DFT results

Q: What does rev-vdW-DF2 give for adsorbed SiO on Ru(10-11)?
A: The nearest-neighbour O_ads–Ru_surf distance is 2.14 angstrom, the nearest-neighbour Si_ads–Ru_surf distance is 2.36 angstrom and the internal O-Si bond length of the adsorbate is 1.68 angstrom.